DFT results

formula; space group; theory; remark; effective mass of electrons [m0]
Mg2PdO4; Cmmm; r2SCAN meta-GGA; doubtful; 0.75